We ran r2SCAN on La2Ni4PdSi3 (P-4m2) and found that its N(E) within ~0.2 eV of EF is 0.701 states/eV per atom.

We ran MS1 on InCu2AgPd2 (P-6m2) (16 GPa) and found that its N(E) within ~0.2 eV of EF is 0.344 states/eV per atom.

We ran PBEsol on V2TaSi6 (C222) (5 GPa) and found that its N(E) within ~0.2 eV of EF is 0.485 states/eV per atom.

We ran TM on Sn3Mg4 (Immm) (2 GPa) and found that its N(E) within ~0.2 eV of EF is 0.401 states/eV per atom.

We ran r2SCAN on CoFeVTi (F-43m) ((001) in-plane biaxial strain of -1.6%) and found that its N(E) within ~0.2 eV of EF is 0.775 states/eV per atom, its ⟨vF⟩ is 2.632 10⁵ m/s, its spin polarization near EF is 63.88 %, its maximum spin magnetic moment on a single atom is 1.416 μB, its strain energy per atom is 6.575 meV/atom and its avg. in-plane stress (+ = tension) is -4.975 GPa.

When Hf2IrAl5 (C2/m) (on the lattice of Ti2IrAl5) is calculated with r2SCAN+D3(BJ)-ATM, the N(E) within ~0.2 eV of EF is 0.379 states/eV per atom.

When ZrW2VSi4 (C2/m) is calculated with vdW-DF-cx, the N(E) within ~0.2 eV of EF is 0.634 states/eV per atom.

When PtCo6Rh (P4/mmm) ((100) in-plane biaxial strain of -1.5%) is calculated with r2SCAN, the N(E) within ~0.2 eV of EF is 0.718 states/eV per atom, the spin polarization near EF is -60.45 % and the maximum spin magnetic moment on a single atom is 2.044 μB.